Within PW6B95-D3(BJ)//ωB97X-D3(BJ), the gas-phase formation of MoO2(CH3)Cl and Ga(CH3)2Cl from MoO2Cl2 and Ga(CH3)3 via ligand exchange (remark: not checked against measurements) is found to have a ΔH_rxn at 298 K of -31.0 kJ mol⁻¹. Within PBEsol on HSE06 geometries, the niobium–nitrogen complex (Nb(Zr)–N(O)) in monoclinic zirconium dioxide (charge -1, spin 1/2, on the O site with 4 Zr at a mean 2.21 Å, about C1 symmetry, nucleus: O with 1 Nb at 2.03 Å and 2 Zr at 2.08 to 2.14 Å, 2.03 Å from the atom with the most spin) is found to have a ¹⁷O A_iso of 3.71 MHz, an anisotropic ¹⁷O hyperfine coupling constant b (A∥ = a + 2b) of -2.78 MHz, a quadrupolar coupling constant χ of oxygen-17 of -1.37 MHz and an integrated spin magnetization in the atom's Voronoi volume of 0.027 electrons. polar Pca2₁ Hf0.25Zr0.75O2 containing La on 12.5% of cation sites together with compensating O-site vacancies on 3.12% of O sites (zero stress, one Zr21Hf7La4O62 special quasirandom structure (SQS)) was studied in LDA (remark: the polar phase is strongly distorted), where its ε_r^S (static, mean) equals 29.6, its static dielectric constant along the long a axis at fixed strain equals 24.2, its static dielectric tensor component ε_22 at constant strain equals 29.8 and its ε_33^S (static, polar axis c) equals 34.8. The zirconium–silicon complex (Zr(Hf)–Si(Hf)) in o-hafnia (Pca2_1, No. 29) (charge -1, spin 1/2, about C1 symmetry, nucleus: O with 1 Si at 1.68 Å and 2 Hf at 2.17 to 2.22 Å, 1.68 Å from the atom with the most spin) was studied in DD-PBE0 on HSE06 geometries (remark: the electron may be partly the host's own; the sign means little, as η is near 1), where its quadrupolar coupling constant χ of oxygen-17 equals 3.22 MHz. H_i near the a-Al2O3/a-SiO2 interface (site in a-SiO2 at 4.3 Å from interface no. 2, bound to 1 O in the +1 state and to 1 Si in the -1 state) was studied in HSE06 (remark: one site in one model; a metastable level; its rebonding leaves an atom further out short of a bond; the H stays a proton, with its electrons on the stack's own atoms; its depth differs with its charge; this method missed its lab check), where its +1/0 trap level above the valence band edge of amorphous Al2O3 equals 4.67 eV, its depth of the (+1/0) defect level below the conduction band edge of amorphous Al2O3 equals 0.77 eV, its +1/0 trap level above the valence band edge of amorphous SiO2 equals 5.16 eV and its depth of the (+1/0) defect level below the conduction band edge of amorphous SiO2 equals 2.32 eV. Within r2SCAN, the hydrogen–iron complex (H(i)–Fe(Ga)) in monoclinic gallium(III) oxide (on Ga bonded to 6 O at 2.00 Å on average, magnetization 4 μB per cell at charge +2 and 5 μB per cell at charge +1) (remark: the pair isn't bound at some charges; the host also self-traps holes; such energies were too low in their lab check) is found to have an E_opt (vertical), hole photoionization to the valence band from charge +2 of 1.26 eV. Within LDA, tetragonal (P42/nmc) ZrO2 with Ga on 6.25% of the cation sites and compensating vacancies on 1.56% of the O sites (clamped to the polar phase's (001) plane at -2% biaxial strain, in its own lowest orientation, one quasi-random Zr30Ga2O63 cell) (remark: the same calculation in r2SCAN+rVV10 missed its lab check) is found to have a relative energy with respect to the ferroelectric Pca2_1 film of -33.5 meV per formula unit. the surface reaction CH3CHCH_ads → CH2CHCH_ads + H_ads on single-crystal Ir(100) was studied in r2SCAN+rVV10//rev-vdW-DF2 (remark: not checked against measurements), where its reaction energy E_rxn, non-interacting separate adsorbates equals -0.77 eV.